formula & space group & theory & ΔHf [eV atom⁻¹] \\
\hline
Ag4SiGeO6 & Cm & DFT-r2SCAN & -1.17 \\